We ran LDA+U on Fe substituting for Cr in MgCrF6 (space group R-3) (1 in 4) and found that its total spin moment m<sub>s</sub> of the cell is 10 μ_B and its largest on-site spin moment is 3.719 μ_B.
We ran PBEsol+DMFT on the CrFe<sub>2</sub>Rh (100) surface (space group I4/mmm) (film thickness 3.6 Å) and found that its highest long-lived on-site d-electron moment in the paramagnetic (PM) phase is 3.432 μ_B and its largest unscreened (instantaneous) d-shell local moment is 3.724 μ_B.
When Sr<sub>2</sub>Zn<sub>3</sub>O<sub>5</sub> (space group Immm) is calculated with HSE06, the computed smallest valence-to-conduction band gap at the same k-point is 2.635 eV.
We ran PBEsol on the (010) surface of TiSi2C3 (space group Imm2) (9.6 Å film) and found that its computed energy gap is 0.25 eV.
We ran r2SCAN on CrTi2ZrN4 (space group R3m) and found that its bulk elastic modulus is 270 GPa.
When a neutral O vacancy in K<sub>2</sub>TaSnO<sub>6</sub> (space group Fm-3m) (30-atom simulation cell) is calculated with PBEsol, the mean outward NN displacement Δr around the defect is 0.233 Å and the greatest distance moved by any host atom is 0.252 Å.
We ran PBEsol on PuMn<sub>2</sub>Si<sub>2</sub> (space group I4/mmm) and found that its net magnetization is 1.63 μ_B/atom.
When Ge substituting for B (site 2 of 2) in FeB4O7 (space group Cmcm) (1 in 16) is calculated with vdW-DF2, the computed widest DOS gap near the Fermi level E<sub>F</sub> is 0.623 eV and the computed HOMO-LUMO gap is 0.000 eV.
We ran r2SCAN on MnFe<sub>3</sub>Ni (space group I4mm) and found that its ΔH<sub>f</sub> is 0.05 eV atom⁻¹.
We ran MS-PBEl on Ba<sub>2</sub>RhIr<sub>3</sub>Sn<sub>4</sub> (space group P-4m2) and found that its electronic DOS in a window of about ±0.4 eV centered on the Fermi energy is 0.633 states/eV per atom.
We ran PBEsol+D3(BJ) on bismuth orthophosphate (BiPO<sub>4</sub>) (space group Cmcm) (remark: doubtful: it includes the strain energy of another functional's geometry) and found that its ΔH<sub>f</sub> is -2.07 eV atom⁻¹. In experiments on BiPO4 (monoclinic, P21/c), the formation enthalpy is -1173 kJ/mol.
We ran HSEsol on the (101) surface of Hf3Ru2Ir (space group P4/mmm) (9.2 Å film) and found that its electronic DOS in a window of about ±0.2 eV centered on the Fermi energy is 0.338 states/eV per atom.